First-principles data

formula & case & functional & remark & solute segregation energy, referenced to a substitutional site in bulk Mo (negative values favour segregation) [eV] \\
\hline
As at the Σ11 (332)[1-10] STGB in bcc Mo & Mo substitutional site, 1.9 Å off the boundary plane, 1 solute/0.93 nm² & DFT (r2SCAN) & this method missed its lab check & -0.86 \\